| Compound | Symmetry | System | Method | Remark | Result |
|---|---|---|---|---|---|
| A15 Ti3Pt | - | Au(Ti) defect, 1 of 24 replaced | DFT-r2SCAN | - | electronic density of states near the Fermi level (within about 0.4 eV) 1.030 states/eV per atom |
| Ba2SeTe | P4/mmm, no. 123 | (1 1 0) facet, 13.5 Å thick film | DFT-r2SCAN | - | computed minimum direct band gap 2.162 eV |
| Nb2TiMoC4 | I-4m2, no. 119 | Ag(Mo) defect, 1 of 4 replaced | r2SCAN+rVV10 | - | substitution energy E_sub 4.82 eV |
| Ag7Cu2 | P-1, no. 2 | (1 0 0) facet, 4.8 Å thick film | MACE-MPA-0 (machine-learned potential) | doubtful: a label or description may not fit the structure that was computed | surface energy γ 0.91 J m⁻² |
| In3GaPAs3 | P1, no. 1 | neutral V(As) defect (next to 4 In), 32-atom simulation cell, with respect to the elemental phases | DFT-PBEsol | - | formation energy 2.13 eV |
| WHg2TlF6 | Immm, no. 71 | (0 0 1) facet, 9.7 Å thick film | DFT-r2SCAN | - | nearest-neighbor distance averaged over all atoms 2.254 Å; extent of the slab's atomic coordinates along the surface normal 8.583 Å; shortest nearest-neighbor distance 1.854 Å |
| Y3Fe2Co6Ni | C2/m | neutral Y vacancy (16-fold site), 36-atom cell | DFT-PBEsol | doubtful: it relaxed to a cell whose proportions differ from the given one's by over 8% | electronic density of states near the Fermi level (within about 0.4 eV) 1.221 states/eV per atom; spin polarization ratio near the Fermi energy -47.57 %; net spin magnetization integrated over the cell 34.83 μB; largest atomic spin magnetic moment 2.441 μB |
| ZrAuGa2 | P4/mmm, no. 123 | - | DFT-HSE06 | - | electronic density of states near the Fermi level (within about 0.4 eV) 0.316 states/eV per atom |
| Sc2RuZn2 | I4/mmm | - | BEEF-vdW | doubtful: it includes the strain energy of another functional's geometry | E_f -0.43 eV per atom |
| LaBiTe | Pnma, no. 62 | Zr(La) defect, 1 of 8 replaced | DFT-HSE06 | - | computed width of the largest electronic gap close to EF 0.277 eV; computed energy gap between occupied and unoccupied states 0.000 eV |
| InAl3P3As | Amm2, no. 38 | Sb(P) defect (next to 3 Al and 1 In), 1 of 12 replaced | DFT-r2SCAN | - | unit cell dimension a 4.005 Å; lattice constant b 8.040 Å; unit-cell parameter c 11.34 Å; mean dopant-site bond length (CN = 4) 2.632 Å; relative variation of the volume per atom 2.212 % |
| ZrSnO4 | I-4m2, no. 119 | - | DFT-PBEsol | - | V/N 14.1 A^3/atom |